Calculated properties

C2BiO3 [C2/m, No. 12], -0.8% biaxial strain parallel to (100); HSE06+D3 (remark: without LO-TO splitting); ω_max(Γ) 1888 cm^-1
CaNiZn4 [P-6m2], on the lattice of CaNiCu4; DFT-PBEsol; c-axis resistivity–mean free path product 7.879 10⁻¹⁶ Ω m²
ScZr3Al2 [P-4m2], on the lattice of ScZr3Sn2; DFT-r2SCAN; electronic DOS in a window of about ±0.2 eV centered on the Fermi energy 0.766 states/eV per atom; direction-averaged Drude plasma frequency 2.748 eV; ħω_p,ab 3.011 eV; intraband plasma energy for polarisation parallel to the c axis 2.124 eV; bulk resistivity × MFP, directional mean 21.15 10⁻¹⁶ Ω m²; in-plane ρλ product 17.77 10⁻¹⁶ Ω m²
B20 MnSi [P213]; MGGAC; electronic DOS in a window of about ±0.2 eV centered on the Fermi energy 0.288 states/eV per atom; DOS spin polarization near EF -38.98 %; largest on-site spin moment 2.386 μ_B; vs experimental value: ordered moment = 0.4 μB (B20, for Mn, approximate, low-temperature helical phase)